Simulation summary

Calculations on Cd5ZnS5Se (space group No. 8) with DFT (r2SCAN) yield a formation enthalpy of -0.8 eV per atom.

Calculations on ordered CsCl0.75Br0.25 (space group No. 139) with hybrid DFT (HSE06) yield a formation enthalpy of -2.0 eV per atom.

Calculations on Ca2NbN3 (space group Cmc21) with DFT (r2SCAN) yield a formation enthalpy of -1.4 eV per atom.

Calculations on ordered MgIn0.8Al0.2 (space group No. 123) with PET-OMAD-S (machine-learned potential) yield a formation enthalpy of -0.1 eV per atom.